Calculated properties

Pt2Al3 (P-3m1), free-standing 0.81 nm diameter [0001] nanowire, 17 atoms per repeat, as Al10Pt7 by RPBE on rescaled r2SCAN geometries -> density of states at the Fermi level 0.518 states/(eV atom)
baddeleyite (zirconium oxide), C<sub>O</sub>-Si<sub>Zr</sub> associate, charge -1, spin 1/2, on the O site with 4 Zr at a mean 2.21 Å, about C1 symmetry, nucleus: O with 3 Zr at 2.03 to 2.13 Å, 2.71 Å from the atom with the most spin by DFT-HSE06 (remark: this charge is never the stable one) -> principal ¹⁷O hyperfine value (smallest in size) -4.52 MHz, principal ¹⁷O hyperfine value (middle in size) -4.93 MHz, principal ¹⁷O hyperfine value (largest in size) -11.7 MHz, core-polarization part of the isotropic ¹⁷O hyperfine coupling 1.58 MHz
otherwise clean InP(110), reaction Ga(C2H5)2* → GaC2H5* + H* + C2H4(g) (β-hydride elimination; the group's β H atom goes to a surface In atom that is bonded to its site) at two bonded surface atoms (In-H and P-Ga(C2H5)2), 1.47 nm² cell by r2SCAN+rVV10 -> length of the new H-In bond in the product 1.73 Å
sinoite (disilicon dinitride oxide), F<sub>O</sub>-F<sub>O</sub> associate, most favourable atomic arrangement for each defect charge by DFT-r2SCAN (remark: the pair may not be bound; not checked against measurements) -> lowest principal value of the elastic dipole (positive if it expands the crystal) (charge +2, Fermi level at the valence band top) -9.7 eV, middle principal value of the elastic dipole (positive if it expands the crystal) (charge +2, Fermi level at the valence band top) -1.2 eV, highest principal value of the elastic dipole (positive if it expands the crystal) (charge +2, Fermi level at the valence band top) 2.0 eV